First-principles data

At the HISS + one-dimensional multiphonon theory with HSE06 coupling level, a substitutional S dopant paired with an O interstitial in diamond cubic silicon (total magnetic moment 0 μB for q = +2 and 1 μB for q = +1) (remark: such values missed their lab check badly, and real capture can be far faster) shows a direct multiphonon capture cross-section at 300 K (hole capture at charge +1) of 3.9e-20 cm².